Calculated properties

r2SCAN-D4//ωB97X-D3(BJ) predicts that electron-impact ion-pair formation from gas-phase ScCl2Br giving ScCl2⁺ and Br⁻ (remark: not checked against measurements) has a thermochemical reaction threshold ΔE(0 K) of 8.25 eV.
LAK on r2SCAN geometries gives an O atom (bonded to 3 In and 1 Ga; to 2 In and 1 Ga without the defect; 2.97 Å from the defect) at interstitial H (charge -1; as H on metal; nearest metals Ga at 1.6 Å, In at 2.1 Å, In at 2.7 Å, Zn at 3.3 Å and In at 3.4 Å) in amorphous InGaZnO4 (remark: such values missed their lab check; a learned potential made the glass; usually not the lowest form at this charge) an oxygen-17 quadrupolar coupling C_Q of 3.11 MHz.
optB88-vdW//rev-vdW-DF2 predicts that CO2 adsorbed on Si-terminated tetragonal MoSi2(112) (remark: the same calculation in rev-vdW-DF2 missed its lab check on binding energies) has an adsorption free energy in the harmonic approximation at 200 °C and 10 Pa of 0.37 eV, an adsorption free energy in the harmonic approximation at 300 °C and 10 Pa of 0.62 eV and an adsorption free energy in the harmonic approximation at 400 °C and 10 Pa of 0.87 eV.
r2SCAN+rVV10 gives the reaction Sr* + 2 F* + CH4(g) → Sr vacancy + SrF(CH3)(g) + HF(g) at a top Sr atom (originally bonded to 7 F) on (111)-oriented SrF2 surface (surface area of 1.29 nm² per cell) (remark: this method missed its lab check on which materials etch) an energy change of the overall reaction per etched atom of 9.60 eV.
DFT (r2SCAN) predicts that a defect pair of a lithium-for-zinc substitution and a nitrogen-for-oxygen substitution (Li_Zn–N_O) in wurtzite ZnO in P63mc (charge -1, C3v symmetry, atom: the defect's Li, with 3 O and 1 N as neighbours) has a highest single-atom vibrational wavenumber with all other atoms frozen of 459 1/cm, a single-atom vibrational frequency along the axis of intermediate stiffness with all other atoms frozen of 457 1/cm and a single-atom vibrational frequency in the softest direction with all other atoms frozen of 321 1/cm.
LAK on r2SCAN geometries predicts that an O atom (bonded to 3 In and 1 Zn at 2.11 to 2.45 Å) in amorphous In-Zn oxide (In:Zn = 1:1) (defect-free, quenched sample 2) (remark: such values missed their lab check; a learned potential made the glass; the sign means little, as η is near 1) has an oxygen-17 quadrupolar coupling C_Q of 3.21 MHz.
transition-state theory on r2SCAN+rVV10 predicts that the reaction HfCp(NMe2)3 → Hf(C5H5)(NMe2)2* + NMe2* (HfCp(NMe2)3 = (cyclopentadienyl)tris(dimethylamido)hafnium) at a full inhibitor layer of methanesulfonic acid (bound by MeSO3H → CH3SO3* + ½ H2; 5.7 per nm²) on bare Ru(0001) (1.57 nm² cell, gas at 10 Pa) (remark: not checked against measurements; a structure isn't fully relaxed; an inhibitor lifts off the surface, over an unknown barrier; from a constrained structure, not a true saddle; includes a rearrangement of the surface; the inhibitors move aside, over an unknown barrier; with estimated vibrations) has a log10 of the frequency factor for reaction of the adsorbed molecule in s⁻¹ at 250 °C of 8.4 and a log10 of the surface reaction rate constant relative to the adsorbed state, k in s⁻¹, T = 250 °C of -35.8.
rev-vdW-DF2//r2SCAN+rVV10 gives the reaction Si-H* + HfCl4 → Si-HfCl3* + HCl on (0001) face of beta-Si3N4 carrying 6.0 silicon-hydrogen bonds and 6.0 NH groups per square nanometre (A = 1.50 nm² per cell) (remark: not checked against measurements) an energy change of reaction from isolated reactants to adsorbed products of 1.47 eV, an overall energy change of reaction from isolated reactants to isolated products of 1.62 eV and a desorption energy E_des of the gas-phase product of 0.15 eV.
RPBE//rev-vdW-DF2 predicts that the reaction HCN* → CN* + H* on Ni(111) (remark: not checked against measurements) has a reaction energy with each species adsorbed separately of 0.09 eV.
transition-state theory on r2SCAN+rVV10 gives MoCl5 adsorbed on a full inhibitor layer of butanal (bound by butanal → C4H7O* + ½ H2; 5.6 per nm²) on clean TiN(100) surface (A = 1.78 nm² per cell) (remark: not checked against measurements; each molecule is taken to wait as the bound ion; the adsorbed precursor is ionized, so this holds only at about one per cell; with estimated vibrations) an Arrhenius E_des for intact molecular desorption at 400 °C of 1.35 eV, a log10 of the desorption prefactor of the molecularly adsorbed species in s⁻¹ at 400 °C of 16.8, a 250 °C rate constant for desorption as the intact molecule, as log10(k/s⁻¹) of 3.8, a 400 °C rate constant for desorption as the intact molecule, as log10(k/s⁻¹) of 6.7 and a 550 °C rate constant for desorption as the intact molecule, as log10(k/s⁻¹) of 8.5.
PBE0-D3(BJ)/SMD//B3LYP-D4 gives Si–O bond scission in aqueous Si(OSiH3)F2-OSiH3, a molecular model of SiO2, by H2O with the aid of H2SO4 (extra explicit H2O: 3, etchant: 1 mol/L, preassociated, mechanism: associative) (remark: this method missed its lab check; the change with temperature is unreliable) a per-bond log10 TST rate (rate in s⁻¹) for 1 M preassociated etchant at T = 80 °C of 1.6 and a per-bond log10 TST rate (rate in s⁻¹) for 1 M preassociated etchant at T = 160 °C of 1.8.
r2SCAN + spin-orbit coupling + Boltzmann transport with a constant relaxation time gives Ca5Au3 in I4/mcm (r²SCAN geometry) (remark: the same calculation in r2SCAN missed its lab check on Hall coefficients for a constant mean free path; a component's sign depends on the scattering that is assumed) a low-field Hall coefficient R0 for H ∥ a at T = 295 K of -12.7 ×10⁻¹⁰ m³/C, a normal Hall coefficient at 295 K in a weak magnetic field parallel to c (negative for n-type conduction) of -1.15 ×10⁻¹⁰ m³/C and a low-field ordinary Hall constant at 295 K, averaged over field directions (positive if hole-like) of -8.87 ×10⁻¹⁰ m³/C.
r2SCAN-D4/SMD//B3LYP-D4 with no outer waters gives the aqueous conversion of [MoOCl2(OH)(H2O)2] (distorted octahedral, doublet) to [MoOCl2(OH)(H2O)] (trigonal bipyramidal, doublet) (mass-balanced with liquid-phase water) (remark: not checked against measurements) a standard Gibbs energy change at 25 °C of 2.9 kJ mol⁻¹.
transition-state theory on r2SCAN+rVV10 predicts that one NH3 molecule in standard-density a-SiO2 network prepared by the bond-switch technique (bottleneck of one cell, ring = 7 Si + 7 O, d(bottleneck center–nearest atom) = 2.23 Å in the unperturbed host, guest–host d_min = 1.87 Å for H···O) (remark: not checked against measurements; the glass is a bond-switching model; may hold only below about 10^1 Pa; a lower path may be missing; uncertain by an order of magnitude or more; a real film may be far more permeable) has a log₁₀ gas permeability in mol·m/(m²·s·Pa), that cell, dilute limit, 25 °C of -23.7.
r2SCAN+rVV10 gives one silver atom on an unsupported 1H-phase WSe2 monolayer with one selenium vacancy on the upper side (landing site for approach from below) (remark: this method missed its lab check) a z − z_mid, with z_mid the mid-plane of the sheet of -3.80 Å.
PBEsol ΔSCF on r2SCAN+rVV10 geometries gives a C atom (in C9H17N2O3Zr; bonded to H, 2 C and Zr; C-C 1.39 to 1.41 Å, C-Zr 2.55 Å) of the adsorbed product of the step O-Zr(C5H5)(NMe2)2* + O3 → O-Zr(NMe2)2(C5H5O3)* (earlier: ZrCp(NMe2)3 binds at O-H and loses NMe2 as HNMe2) on hydroxylated m-ZrO2(-111) at a bridging OH coverage of 4.5 nm⁻² (surface coverage 0.75 nm⁻²) (remark: not checked against measurements; the product may have lower forms) a core-level C 1s binding-energy shift (relative to C bonded to H, 2 C and Zr in gaseous ZrCp(NMe2)3) of -0.24 eV.